Compound, Space group, Functional, Result, expt.
Y₂MgCoO₆ (yttrium magnesium cobalt oxide), P2₁/c, HSE06, electronic permittivity 4.92; refractive index 2.22; birefringence 0.042; reflectance below the gap 0.143; electronic polarisability 14.5 Å³ per formula unit, -
LiC₅H₃O₄N₂·H₂O, P1, r2SCAN and r2SCAN+rVV10, electronic permittivity 2.69; ionic permittivity 1.35; refractive index 1.64; birefringence 0.339; reflectance below the gap 0.059; electronic polarisability 14.1 Å³ per formula unit, -
BaAg₂TiS₄ (barium silver titanium sulfide), I222, r²SCAN, electronic permittivity 7.19; ionic permittivity 7.90; refractive index 2.68; birefringence 0.096; reflectance below the gap 0.209; electronic polarisability 31.1 Å³ per formula unit, -
BaPbSi2O6, Cmcm, HSE06, electronic permittivity 3.10; refractive index 1.76; birefringence 0.071; reflectance below the gap 0.076; electronic polarisability 15.4 Å³ per formula unit, -
orthorhombic La2CoO4, Cmce, HSE06, electronic permittivity 4.57; refractive index 2.14; birefringence 0.081; reflectance below the gap 0.131; electronic polarisability 12.6 Å³ per formula unit, -
SrAgP (strontium silver phosphide), P6₃/mmc, HSE06, electronic permittivity 9.89; refractive index 3.14; birefringence 0.548; reflectance below the gap 0.268; electronic polarisability 12.5 Å³ per formula unit, -
Ca₃In₂O₆ (calcium indium oxide), Pmc2₁, r²SCAN, electronic permittivity 3.90; ionic permittivity 11.4; refractive index 1.98; birefringence 0.049; reflectance below the gap 0.107; electronic polarisability 17.1 Å³ per formula unit, -
Fe2P2O7, P-1, r2SCAN+U and HSE06, electronic permittivity 2.99; ionic permittivity 6.72; refractive index 1.73; birefringence 0.030; reflectance below the gap 0.072; electronic polarisability 11.7 Å³ per formula unit, -
Cs2LiAsO4, Cmc21, r²SCAN, electronic permittivity 2.75; ionic permittivity 5.00; refractive index 1.66; birefringence 0.008; reflectance below the gap 0.061; electronic polarisability 13.2 Å³ per formula unit, -
LiBa2Fe2N3, C2/c, r2SCAN and HSE06, electronic permittivity 7.06; ionic permittivity 9.85; refractive index 2.66; birefringence 0.437; reflectance below the gap 0.205; electronic polarisability 21.9 Å³ per formula unit, -
Ca₆PtO₈ (calcium platinum oxide), Fm3̄m, HSE06, electronic permittivity 3.50; refractive index 1.87; birefringence 0.000; reflectance below the gap 0.092; electronic polarisability 22.9 Å³ per formula unit, -
weissbergite (TlSbS2), P-1, r2SCAN and r2SCAN+rVV10, electronic permittivity 9.17; ionic permittivity 37.1; refractive index 3.03; birefringence 0.581; reflectance below the gap 0.254; electronic polarisability 18.7 Å³ per formula unit, "electronic permittivity = 10.732 (300 K, refractive index dispersion)"
Ni₂Te₃O₈, C2/c, r2SCAN+U and PBEsol+U, electronic permittivity 4.63; ionic permittivity 11.2; refractive index 2.15; birefringence 0.246; reflectance below the gap 0.134; electronic polarisability 24.2 Å³ per formula unit, -
SrCa3S4, Cmmm, HSE06, electronic permittivity 4.39; refractive index 2.09; birefringence 0.001; reflectance below the gap 0.125; electronic polarisability 24.5 Å³ per formula unit, -
TiNbO₄ (titanium niobium oxide), I4₁md, PBEsol+U, electronic permittivity 6.16; ionic permittivity 109; refractive index 2.48; birefringence 0.083; reflectance below the gap 0.181; electronic polarisability 10.4 Å³ per formula unit, -
BaLa₂PdO₅ (barium lanthanum palladium oxide), P4/mbm, HSE06, electronic permittivity 4.76; refractive index 2.18; birefringence 0.073; reflectance below the gap 0.138; electronic polarisability 18.7 Å³ per formula unit, -